First-principles data

gaseous MgCp(OSiMe3), name: (cyclopentadienyl)(trimethylsiloxo)magnesium / G0W0@ωB97X-D3(BJ)//ωB97X-D3(BJ) / binding energy of occupied level 1 (counted from the highest, with levels of like energy grouped) 9.2 eV
gaseous TiF4(PH3), name: tetrafluoro(phosphine)titanium / G0W0@ωB97X-D3(BJ)//ωB97X-D3(BJ) (remark: not checked against measurements) / binding energy of occupied level 1 (counted from the highest, with levels of like energy grouped) 11.6 eV / binding energy of occupied level 2 (counted from the highest, with levels of like energy grouped) 14.5 eV / binding energy of occupied level 3 (counted from the highest, with levels of like energy grouped) 14.8 eV / binding energy of occupied level 4 (counted from the highest, with levels of like energy grouped) 15.0 eV / binding energy of occupied level 5 (counted from the highest, with levels of like energy grouped) 15.3 eV / binding energy of occupied level 6 (counted from the highest, with levels of like energy grouped) 15.9 eV
gaseous PH(iPr), name: hydrido(isopropyl)phosphorus / G0W0@ωB97X-D3(BJ)//ωB97X-D3(BJ) (remark: not checked against measurements) / binding energy of occupied level 1 (counted from the highest, with levels of like energy grouped) 8.8 eV / binding energy of occupied level 2 (counted from the highest, with levels of like energy grouped) 9.9 eV / binding energy of occupied level 3 (counted from the highest, with levels of like energy grouped) 10.3 eV / binding energy of occupied level 4 (counted from the highest, with levels of like energy grouped) 11.9 eV / binding energy of occupied level 5 (counted from the highest, with levels of like energy grouped) 12.6 eV / binding energy of occupied level 6 (counted from the highest, with levels of like energy grouped) 12.9 eV
gaseous GeMe3(OPh), name: trimethyl(phenoxy)germane / G0W0@ωB97X-D3(BJ)//ωB97X-D3(BJ) / binding energy of occupied level 1 (counted from the highest, with levels of like energy grouped) 8.3 eV / binding energy of occupied level 2 (counted from the highest, with levels of like energy grouped) 9.1 eV / binding energy of occupied level 3 (counted from the highest, with levels of like energy grouped) 10.0 eV / binding energy of occupied level 4 (counted from the highest, with levels of like energy grouped) 10.8 eV / binding energy of occupied level 5 (counted from the highest, with levels of like energy grouped) 11.3 eV / binding energy of occupied level 6 (counted from the highest, with levels of like energy grouped) 11.7 eV
gaseous InMe(NH3), name: ammine(methyl)indium / G0W0@ωB97X-D3(BJ)//ωB97X-D3(BJ) / binding energy of occupied level 1 (counted from the highest, with levels of like energy grouped) 6.8 eV
gaseous GeCl2(OMe), name: dichloro(methoxo)germanium / G0W0@ωB97X-D3(BJ)//ωB97X-D3(BJ) (remark: not checked against measurements) / binding energy of occupied level 1 (counted from the highest, with levels of like energy grouped) 9.4 eV / binding energy of occupied level 2 (counted from the highest, with levels of like energy grouped) 11.3 eV / binding energy of occupied level 3 (counted from the highest, with levels of like energy grouped) 11.6 eV / binding energy of occupied level 4 (counted from the highest, with levels of like energy grouped) 11.9 eV / binding energy of occupied level 5 (counted from the highest, with levels of like energy grouped) 11.9 eV / binding energy of occupied level 6 (counted from the highest, with levels of like energy grouped) 12.1 eV
gaseous IrBr, name: iridium monobromide / G0W0@ωB97X-D3(BJ)//ωB97X-D3(BJ) (remark: not checked against measurements) / binding energy of occupied level 1 (counted from the highest, with levels of like energy grouped) 8.5 eV / binding energy of occupied level 2 (counted from the highest, with levels of like energy grouped) 8.6 eV / binding energy of occupied level 3 (counted from the highest, with levels of like energy grouped) 9.1 eV / binding energy of occupied level 4 (counted from the highest, with levels of like energy grouped) 9.2 eV / binding energy of occupied level 5 (counted from the highest, with levels of like energy grouped) 9.6 eV / binding energy of occupied level 6 (counted from the highest, with levels of like energy grouped) 9.6 eV
gaseous InCl3(NMe3), name: trichloro(trimethylamine)indium / G0W0@ωB97X-D3(BJ)//ωB97X-D3(BJ) / binding energy of occupied level 1 (counted from the highest, with levels of like energy grouped) 11.1 eV
gaseous TaH2F, name: fluorodihydridotantalum / G0W0@ωB97X-D3(BJ)//ωB97X-D3(BJ) (remark: not checked against measurements) / binding energy of occupied level 1 (counted from the highest, with levels of like energy grouped) 7.9 eV / binding energy of occupied level 2 (counted from the highest, with levels of like energy grouped) 8.5 eV / binding energy of occupied level 3 (counted from the highest, with levels of like energy grouped) 11.0 eV / binding energy of occupied level 4 (counted from the highest, with levels of like energy grouped) 11.2 eV / binding energy of occupied level 5 (counted from the highest, with levels of like energy grouped) 11.9 eV / binding energy of occupied level 6 (counted from the highest, with levels of like energy grouped) 12.2 eV
gaseous ReBr4, name: rhenium tetrabromide / G0W0@ωB97X-D3(BJ)//ωB97X-D3(BJ) (remark: not checked against measurements) / binding energy of occupied level 1 (counted from the highest, with levels of like energy grouped) 8.4 eV / binding energy of occupied level 2 (counted from the highest, with levels of like energy grouped) 9.0 eV / binding energy of occupied level 3 (counted from the highest, with levels of like energy grouped) 9.2 eV / binding energy of occupied level 4 (counted from the highest, with levels of like energy grouped) 10.5 eV / binding energy of occupied level 5 (counted from the highest, with levels of like energy grouped) 10.8 eV / binding energy of occupied level 6 (counted from the highest, with levels of like energy grouped) 11.0 eV